DFT results

| Crystal | Space group | Case | Functional | Remark | Result |
|---|---|---|---|---|---|
| CoCuSi2 | Pmc21 | (010) surface, 5.8 Å film | GGA-PBE | - | nearest-neighbor distance averaged over all atoms 2.336 Å; separation of the film's two opposite outermost atomic planes 4.527 Å; minimum interatomic distance 2.322 Å |
| ZrO2 | P42/nmc | (101) surface, 11.8 Å film | GGA-PBEsol | - | nearest-neighbor distance averaged over all atoms 2.070 Å; separation of the film's two opposite outermost atomic planes 10.45 Å; minimum interatomic distance 2.042 Å |
| TaNb | Cmmm | (010) surface, 4.6 Å film | GGA-PBEsol | - | nearest-neighbor distance averaged over all atoms 2.674 Å; separation of the film's two opposite outermost atomic planes 2.137 Å; minimum interatomic distance 2.655 Å |
| AgIn | - | (100)-oriented slab, approximately 12 Å in thickness, {101}-oriented in the parent tetragonal frame, gold in place of the outermost indium | GGA-PBE | - | nearest-neighbor distance averaged over all atoms 2.838 Å; vertical height h between the lowest and highest atoms 9.147 Å; separation between a replacement atom and the closest atom in the rest of the thin film 2.783 Å |
| YAl2Ge2 (11-20) | P-3m1 | film thickness 6.4 Å | GGA-PBEsol | - | nearest-neighbor distance averaged over all atoms 2.615 Å; separation of the film's two opposite outermost atomic planes 4.618 Å; minimum interatomic distance 2.533 Å |
| Pd | Fm-3m | (111) surface, 9.0 Å film | GGA-PBEsol | - | nearest-neighbor distance averaged over all atoms 2.733 Å; separation of the film's two opposite outermost atomic planes 6.713 Å; minimum interatomic distance 2.728 Å |
| w-BN (10-10) | P6_3mc | film thickness 19.9 Å | GGA-PBE | - | nearest-neighbor distance averaged over all atoms 1.538 Å; separation of the film's two opposite outermost atomic planes 18.32 Å; minimum interatomic distance 1.393 Å |
| wurtzite GaP | P63mc | (10-10) surface, 6.7 Å film | GGA-PBE | - | nearest-neighbor distance averaged over all atoms 2.321 Å; separation of the film's two opposite outermost atomic planes 4.952 Å; minimum interatomic distance 2.280 Å |
| rock-salt ScN (001) | Fm-3m | film thickness 9.0 Å | GGA-PBE | - | nearest-neighbor distance averaged over all atoms 2.191 Å; separation of the film's two opposite outermost atomic planes 6.665 Å; minimum interatomic distance 2.180 Å |
| PtNiSe2 | R3m | sheet, 4 layers | PBE+D3(BJ) | - | nearest-neighbor distance averaged over all atoms 2.372 Å; vertical height h between the lowest and highest atoms 22.16 Å; mean interlayer distance 6.163 Å |
| AlInO3 (11-20) | R3c | film thickness 10.4 Å | GGA-PBE | - | nearest-neighbor distance averaged over all atoms 1.924 Å; separation of the film's two opposite outermost atomic planes 9.673 Å; minimum interatomic distance 1.809 Å |
| Cu2InAlO4 | C2/m | (010) surface, 7.7 Å film | GGA-PBE | - | nearest-neighbor distance averaged over all atoms 1.893 Å; separation of the film's two opposite outermost atomic planes 6.463 Å; minimum interatomic distance 1.776 Å |
| Fe3Co | Cmmm | (010) surface, 4.0 Å film | GGA-PBE | - | nearest-neighbor distance averaged over all atoms 2.397 Å; separation of the film's two opposite outermost atomic planes 1.979 Å; minimum interatomic distance 2.328 Å |
| GeSiCSn (11-20) | P3m1 | film thickness 5.6 Å | GGA-PBEsol | - | nearest-neighbor distance averaged over all atoms 2.046 Å; separation of the film's two opposite outermost atomic planes 4.670 Å; minimum interatomic distance 1.771 Å |
| TaVO5 (010) | P2_1/m | film thickness 5.6 Å | r²SCAN | - | nearest-neighbor distance averaged over all atoms 1.760 Å; separation of the film's two opposite outermost atomic planes 5.493 Å; minimum interatomic distance 1.570 Å |
| Sb4SeTe5 | Cm | isolated sheet, layer count 2 | PBE+D3(BJ) | - | nearest-neighbor distance averaged over all atoms 2.960 Å; vertical height h between the lowest and highest atoms 17.40 Å; mean interlayer distance 9.940 Å |
| InBAs2 (11-20) | R3m | film thickness 5.7 Å | LDA | - | nearest-neighbor distance averaged over all atoms 2.127 Å; separation of the film's two opposite outermost atomic planes 4.497 Å; minimum interatomic distance 1.779 Å |
| BeZn2S2Se (010) | Imm2 | film thickness 11.1 Å | r²SCAN | - | nearest-neighbor distance averaged over all atoms 2.189 Å; separation of the film's two opposite outermost atomic planes 9.346 Å; minimum interatomic distance 2.078 Å |
| Ni2GeSi (010) | P2_1/m | film thickness 5.1 Å | GGA-PBEsol | - | nearest-neighbor distance averaged over all atoms 2.261 Å; separation of the film's two opposite outermost atomic planes 3.410 Å; minimum interatomic distance 2.232 Å |
| Fe (111) | Fm-3m | film thickness 9.8 Å | GGA-PBEsol | doubtful | nearest-neighbor distance averaged over all atoms 2.349 Å; separation of the film's two opposite outermost atomic planes 7.727 Å; minimum interatomic distance 2.335 Å |
| RuIr (100) | C2/m | film thickness 4.4 Å | GGA-PBEsol | - | nearest-neighbor distance averaged over all atoms 2.560 Å; separation of the film's two opposite outermost atomic planes 2.063 Å; minimum interatomic distance 2.541 Å |
| HfTiO4 (010) | Pc | film thickness 15.8 Å | GGA-PBEsol | doubtful: the cells may differ in a second way, such as a distortion that only some of them made, so their differences needn't come from the stated change | nearest-neighbor distance averaged over all atoms 1.901 Å; minimum interatomic distance 1.824 Å |
| CdO | - | (001)-oriented slab, thickness ~12 Å, Fe replacing the outermost Cd atoms | GGA-PBEsol | - | nearest-neighbor distance averaged over all atoms 2.176 Å; vertical height h between the lowest and highest atoms 9.264 Å; separation between a replacement atom and the closest atom in the rest of the thin film 1.993 Å |
| anatase (TiO2) | - | (110)-oriented surface, film thickness 12.0 Å | GGA-PBEsol | - | nearest-neighbor distance averaged over all atoms 1.864 Å; separation of the film's two opposite outermost atomic planes 10.96 Å; minimum interatomic distance 1.780 Å |
| wurtzite MgTe (11-20) | - | film thickness 13.8 Å | r²SCAN | - | nearest-neighbor distance averaged over all atoms 2.756 Å; separation of the film's two opposite outermost atomic planes 11.79 Å; minimum interatomic distance 2.713 Å |
| hcp Ti (0001) | - | film thickness 11.3 Å | LDA | - | nearest-neighbor distance averaged over all atoms 2.712 Å; separation of the film's two opposite outermost atomic planes 8.854 Å; minimum interatomic distance 2.678 Å |
| VCoSi (010) | Pnma | film thickness 7.1 Å | GGA-PBE | - | nearest-neighbor distance averaged over all atoms 2.302 Å; separation of the film's two opposite outermost atomic planes 5.772 Å; minimum interatomic distance 2.218 Å |
| HgZnO2 (11-20) | P3m1 | film thickness 6.8 Å | GGA-PBE | - | nearest-neighbor distance averaged over all atoms 1.950 Å; separation of the film's two opposite outermost atomic planes 5.545 Å; minimum interatomic distance 1.849 Å |
| NiAl6 (11-20) | R-3m | film thickness 4.2 Å | GGA-PBEsol | - | nearest-neighbor distance averaged over all atoms 2.638 Å; separation of the film's two opposite outermost atomic planes 2.874 Å; minimum interatomic distance 2.382 Å |
| Sr2TiSnO6 (100) | P4/mbm | film thickness 8.5 Å | r²SCAN | - | nearest-neighbor distance averaged over all atoms 2.039 Å; separation of the film's two opposite outermost atomic planes 7.857 Å; minimum interatomic distance 1.761 Å |
| Zn6As3BrCl2 (10-10) | P31m | film thickness 18.5 Å | GGA-PBEsol | - | nearest-neighbor distance averaged over all atoms 2.364 Å; separation of the film's two opposite outermost atomic planes 17.23 Å; minimum interatomic distance 2.299 Å |
| GaAlN2 (11-20) | R-3m | film thickness 7.4 Å | GGA-PBE | - | nearest-neighbor distance averaged over all atoms 1.994 Å; separation of the film's two opposite outermost atomic planes 5.867 Å; minimum interatomic distance 1.934 Å |